DFT results

Compound; Case; Functional; Remark; Result
tBuCOOH adsorbed on dried amorphous SiO2, with strained, exposed Si and 1.4 free OH per nm²; molecular adsorption, coverage 0.69 nm⁻²; HSE06-D3//r2SCAN+rVV10; "the same calculation in r2SCAN+rVV10 missed its lab check; one small patch, and a learned potential made the glass; the surface is metastable, as it has a lower form; at best metastable, as a reacted form is lower in r2SCAN+rVV10"; E_slab+ads − E_slab − E_ads,free -1.71 eV
O3 adsorbed on bare monoclinic ZrO2(-111); coverage 0.75 per nm², intact; rev-vdW-DF2//r2SCAN+rVV10; -; E_slab+ads − E_slab − E_ads,free -0.87 eV
SiHMe3 adsorbed on chlorinated monoclinic HfO2(-111), with 2.3 terminal Cl and 6.9 bridging Cl per nm²; molecular adsorption, coverage 0.76 nm⁻²; HSE06-D3//r2SCAN+rVV10; not checked against measurements; E_slab+ads − E_slab − E_ads,free -0.53 eV
HNMe2 adsorbed on fluorinated α-Al2O3(0001), with 15.3 bridging F per nm²; molecular adsorption, coverage 0.73 nm⁻²; rev-vdW-DF2//r2SCAN+rVV10; not checked against measurements; E_slab+ads − E_slab − E_ads,free -0.23 eV
CF(ads) on clean Ir(111); molecular adsorption, coverage 0.98 nm⁻²; vdW-DF2; the same calculation in r2SCAN+rVV10 missed its lab check; E_slab+ads − E_slab − E_ads,free -4.42 eV
H2(ads) on CO-precovered Mo(110) with a CO areal density of 12.5 × 10^14 cm⁻²; surface cell area 1.12 nm²; RPBE//rev-vdW-DF2; the same calculation in rev-vdW-DF2 missed its lab check on clean surfaces; chemisorption or physisorption energy (negative if bound) 0.00 eV
trisilylamine adsorbed on Si(100)-(2×1), with one H on each dimer atom; coverage 0.85 per nm², intact; HSE06-D3//r2SCAN+rVV10; not checked against measurements; E_slab+ads − E_slab − E_ads,free -0.64 eV
N2 adsorbed on bare Ru(0001); coverage 0.99 per nm², intact; r2SCAN+rVV10 in VASP; this method missed its lab check; E_slab+ads − E_slab − E_ads,free -0.84 eV
SiH4 over W(110) half covered by a (2×1) O adlayer in threefold hollows; molecular adsorption, coverage 0.88 nm⁻²; RPBE; "not checked against measurements; at best metastable, as a reacted form is lower in r2SCAN+rVV10"; E_slab+ads − E_slab − E_ads,free -0.02 eV
HfCl4 adsorbed on β-Si3N4(0001) with 6.0 F and 6.0 NH per nm²; coverage 0.67 per nm², intact; r2SCAN+rVV10; not checked against measurements; E_slab+ads − E_slab − E_ads,free -0.66 eV